compound; space group; system; functional; remark; result
oxygen-vacancy–chlorine complex near the interface of Al₂SiO₅-capped GaN(0001); -; 0.8 Å into amorphous Al₂SiO₅ from interface 1 (Ga face, (0001), of GaN); HISS; "one site in one model; a lower structure may be missing; not checked against measurements"; "passivation energy ΔE_pass w.r.t. molecular Cl₂ at EF − E_VBM = Eg/2 in GaN (< 0 if exothermic) -1.59 eV; ΔEr of passivation by HCl releasing 1/2 H₂ (ΔEr < 0 exothermic), EF = midgap of GaN -0.57 eV"
N-on-O substitution near the SiO₂/polar Al₀.₂₅Ga₀.₇₅N interfaces; -; 1.1 Å into the amorphous SiO2 from interface 1, the metal face, (0001), of Al0.25Ga0.75N against SiO2, at a site bonded to 1 Al + 1 Si, Fermi level at the VBM of Al0.25Ga0.75N, against N2 molecules and O2 molecules; HISS; "one site in one model; not checked against measurements"; "E_form(q = +3) 2.52 eV; E_form(q = +2) 2.57 eV; E_form(q = +1) 3.65 eV; E_form(q = 0) 5.57 eV; E_form(q = -1) 8.76 eV"
aqueous TiF₃-OTi(OH)₃ + HF₂⁻ reaction (Ti–O cleavage, TiO₂ cluster model); -; 3 additional explicit H₂O, etchant at 1 mol L⁻¹, path starting with binding of the new group at the metal center; r2SCAN-D4/SMD//B3LYP-D4; "this method missed its lab check; includes the metal's uptake of water; the metal may hold too few waters; forms with a further bridge, which can be much lower, were left out"; "free energy of the pre-reaction complex with respect to the isolated reactants at 25 °C -52.4 kJ mol⁻¹; ΔG‡(TS1) vs. separated reactants (Ti–F formation + H transfer, 25 °C) -32.1 kJ mol⁻¹; ΔG(INT1) at 25 °C relative to separated reactants (scissile bond intact, incoming non-water ligand coordinated to the metal) -82.8 kJ mol⁻¹; ΔG(TS2, Ti–F formation + H transfer) vs. separated reactants at 25 °C -46.7 kJ mol⁻¹; free energy of intermediate 2, with the bond unbroken and a new non-aqua ligand on the metal centre, relative to the isolated reactants at 25 °C -103.6 kJ mol⁻¹"
diffusion of the Si self-interstitial along the coincidence interface of tetragonal MoSi2(110) with Si-terminated 3C-SiC(111); -; matched at 4:9 surface cells, rotated by 0.1°, SiC strained by -2% and -2.3%; RPBE; "the same calculation in r2SCAN missed its lab check; an idealized interface"; migration barrier in the easiest direction minus the bulk's, plus the segregation energy -2.08 eV
the aqueous reaction S(O)2(OH)(OOH) + Si(OH)3(GeH3) → H2SO4 + Si(OH)3(OGeH3); -; undissociated molecules at 1 mol/L in pure water, no explicit solvent; LC-ωPBE-D3(BJ)/SMD//B3LYP-D4; checked against only a few measurements; ΔG_rxn at 25 °C -489.1 kJ mol⁻¹
OH-terminated α-cristobalite SiO₂(101) with 4.9 single Si-OH groups per nm²; -; "band of the O-H stretch of weakly hydrogen-bonded OH bonded to Si (the lower in wavenumber of 2 such; one mode per cell) at the reacting site after the step O-Ru(C5H5)* + HCOOH → O-Ru(O2CH)* + CpH (earlier: RuCp2 binds at O-H and loses Cp as CpH), supercell cross-section 1.6 nm²"; PBEsol; the product may have lower forms; average length of the stretching bonds 0.985 Å
BAs; F4̄3m, cubic; (111) biaxial tension, equal in-plane strains, zero out-of-plane normal stress; HSE06 on r2SCAN geometries; not checked against measurements; biaxial σ_ideal (est. at r2SCAN peak strain) 29.8 GPa
gas-phase proton-transfer reaction Ta(NH₂)₂Br₃ + NH₃ → Ta(NH₂)₃Br₂ + HBr; -; -; ωB97M-V//ωB97X-D3(BJ); -; "Eckart tunnelling factor κ at 100 °C for the highest TS 1; Eckart tunnelling factor κ at 200 °C for the highest TS 1; Eckart tunnelling factor κ at 300 °C for the highest TS 1; Eckart tunnelling factor κ at 400 °C for the highest TS 1"
gaseous Sb(CF3)Cl2; -; name: dichloro(trifluoromethyl)antimony; binary-encounter-Bethe (BEB) theory on G0W0 levels//ωB97X-D3(BJ); not checked against measurements; "⟨σ_ion v⟩ for Maxwellian electrons at kT_e = 2 eV 2.2e-16 m³/s; ⟨σ_ion v⟩ for Maxwellian electrons at kT_e = 3 eV 2.2e-15 m³/s; ⟨σ_ion v⟩ for Maxwellian electrons at kT_e = 5 eV 1.6e-14 m³/s; ⟨σ_ion v⟩ for Maxwellian electrons at kT_e = 10 eV 9.5e-14 m³/s"
layered hexagonal (held flat) Al0.75Sc0.25N with Si on 6.25% of the cation sites and compensating vacancies on 2.08% of the cation sites; -; clamped to the wurtzite phase's (0001) plane at -1% biaxial strain, one quasi-random Al32Sc12Si3N48 cell; HSE06 on r2SCAN+rVV10 geometries; not checked against measurements; "anion-aligned VBM shift from the wurtzite film 0.51 eV; lowest unoccupied eigenvalue with the wurtzite film's set to zero (anion alignment) -0.41 eV"
As₂Se₃ glass; -; reaction As-Se + H2 → As-H + H-Se of one molecule with one As-Se bond, at a typical As–Se–As linkage of 85°, breaking bond 2.45 Å, target As bonded to 3 Se, leaving Se to 2 As; transition-state theory on r2SCAN+rVV10; "not checked against measurements; a learned potential made the glass; may be several orders of magnitude too high; no tunnelling or back reaction"; "log10 of the first-order rate constant in s⁻¹ at 25 °C for a molecule adjacent to the bond -3.8; reaction rate per bond at 25 °C in equilibrium with a gas reservoir at 1 bar (log10 of the value in s⁻¹) -19.6"
CH₂CH₂CHCHCH₂CHCHCH ring adsorbed on Pt(111); -; -; rev-vdW-DF2; -; "minimum adsorbate–surface C–Pt distance 2.11 Å; longest carbon-carbon bond length in the adsorbate 1.53 Å"
the reaction Rh(EtCp)(chd)* → Rh(cyclo[C(CHCH3)CHCHCHCH])(chd)* + H* on Rh(111) precovered with 5.7 NH per nm²; -; 1.57 nm² cell, chd: 1,3-cyclohexadiene; rev-vdW-DF2; "this method missed its lab check on clean surfaces' barriers; the barrier may be too high, as the path starts above the reactants' lowest state"; activation energy (Ea) relative to the adsorbed reactant state 1.24 eV
Si–N bond cleavage in the silicon nitride cluster model Si(OH)F₂-NHSiH₃ by HF with HCl in aqueous solution; -; 3 more waters included explicitly, 1 mol dm⁻³ etchant with its components already associated, proceeds associatively; PBE0-D3(BJ)/SMD//B3LYP-D4; "this method missed its lab check; ωB97M-V's Si-N barriers are far below those from measured etch rates"; "ΔG‡ at 25 °C (maximum rise in G from the reactants or any prior minimum) 47.5 kJ mol⁻¹; log10 of the Eyring rate constant per bond (s⁻¹) at 25 °C and 1 M preassociated etchant 4.5"
Ge vacancy defect near the (001) Ge/SiO₂ interface; -; Ge region, 7.7 Å from interface no. 1, 4 Ge in the site's first coordination shell, εF at the Ge valence band top, atoms exchanged with elemental Ge; r2SCAN; "one site in one model; not checked against measurements"; E_form(q = -4) 4.10 eV
bare monoclinic ZrO2(-111); -; ligand transfer O* + COF2 → O-COF* + F*, which hands F to a top Zr atom (originally bonded to 6 O), 1.33 nm² cell; r2SCAN+rVV10; "not checked against measurements; a higher saddle may lie on the way; a lower path may exist; the ligand ends on another atom; the saddle covers only a later part of the step"; "activation energy Ea, referenced to the adsorbed state 0.13 eV; energy of the transition state relative to the isolated reactants -1.67 eV"
gas-phase ligand metathesis Mo(N(CH₃)₂)4 + SiH₂I₂ ⟶ Mo(N(CH₃)₂)3I + SiH₂IN(CH₃)₂; -; -; transition-state theory with Eckart tunneling on ωB97M-V//ωB97X-D3(BJ); "not checked against measurements; part of the path wasn't followed, so the barrier may be higher; one step's saddle wasn't found in DFT; overstated, as the saddle lies below the reactants"; "log10 k_HPL at 100 °C (k in cm³/molecule/s) -19.4; log10 k_HPL at 200 °C (k in cm³/molecule/s) -19.0; log10 k_HPL at 300 °C (k in cm³/molecule/s) -18.6; log10 k_HPL at 400 °C (k in cm³/molecule/s) -18.3"
bare RuO₂(110) surface; -; etch step NF3(g) → F (on 1 Ru) + NF2 (on 1 Ru) (NF3 breaking its N-F bond), 1.18 nm^2 surface supercell; transition-state theory on rev-vdW-DF2//r2SCAN+rVV10; "not checked against measurements; its electronic state is in doubt; r2SCAN+rVV10's magnetism here may be an artefact"; "log10 of the pseudo-first-order rate constant in s⁻¹ per free site, from the gas at 1 Torr and 600 °C 4.5; lg(k/s⁻¹) at 25 °C, reactant already adsorbed 11.8; lg(k/s⁻¹) at 600 °C, reactant already adsorbed 12.3"
the gas-phase dissociative electron attachment e⁻ + CoCp(CO)(SMe2) → CoCp(CO)⁻ + Me2S; -; -; B2GP-PLYP-D3(BJ)//ωB97X-D3(BJ); "not checked against measurements; the double hybrid and the other functionals disagree; a ground state's spin is unsure"; minimum energy thermochemically required for the reaction at 0 K 1.30 eV
gaseous SnMe3(CH2SiMe3); -; name: trimethyl(trimethylsilylmethyl)tin; binary-encounter-Bethe (BEB) theory on G0W0 levels//ωB97X-D3(BJ); not checked against measurements; "total electron ionization cross section at 70 eV 30.6 Å²; total electron ionization cross section at 100 eV 29.1 Å²; total electron ionization cross section at 200 eV 22.3 Å²; total electron ionization cross section at 500 eV 12.7 Å²; total electron ionization cross section at 1000 eV 7.58 Å²"
amorphous phase of In-Ga-Zn-O with 1:2:1 cation stoichiometry; -; "Ga atom (bonded to 4 O; 3.26 Å from the defect) at an O vacancy (charge 0; the missing O was bonded to 1 In, 1 Ga and 1 Zn; nearest metals Ga at 1.6 Å, Zn at 1.8 Å, In at 2.5 Å, Zn at 3.2 Å and Ga at 3.3 Å)"; r2SCAN; "such values missed their lab check; a learned potential made the glass"; "quadrupole interaction constant C_Q of the ⁷¹Ga nucleus -8.6 MHz; quadrupolar asymmetry 0.70"
reaction Hf(NH3)Cp2Cl2* → Hf(NH3)Cp2Cl* + Cl* on Hf/N-terminated HfN(100); -; -; optB88-vdW//rev-vdW-DF2; "the same calculation in rev-vdW-DF2 missed its lab check; no saddle, as the path falls straight to the products"; Ea along the proposed path (from the adsorbed reactant) 0.23 eV
β-ZrF4(-111); -; ligand transfer F* + SiCl2(CH3)2 → Cl* + SiFCl(CH3)2, which hands Cl to a top Zr atom (originally bonded to 6 F), 1.80 nm² cell; r2SCAN+rVV10; not checked against measurements; "initial-state adsorption energy E_ads (negative values indicate binding) -0.70 eV; energy change of reaction, separated reactants to products after desorption -0.20 eV; ΔE_rxn (separated reactants → adsorbed products, before desorption) -0.73 eV; desorption energy (E_des) of the gas-phase product 0.53 eV"
HCOOH* → HCO* + OH* on C₆H₆/Mo(321) (C₆H₆ precoverage = 1.2 nm⁻²); -; cell cross-section 1.67 nm^2; rev-vdW-DF2; "this method missed its lab check on clean surfaces' barriers; the clean surface's cell may differ in width"; TS energy shift, covered minus clean surface, gas-referenced -0.06 eV